{"compound": "CuNiCo", "space_group": "I4mm", "system": "(110) face, d_slab = 7.0 Å", "method": "DFT-PBE", "work function [eV]": 4.50}
{"compound": "alpha-MoB2", "space_group": "P6/mmm", "system": "(11-20) face, d_slab = 9.1 Å", "method": "vdW-DF-cx", "N(E) within ~0.2 eV of EF [states/eV per atom]": 0.500}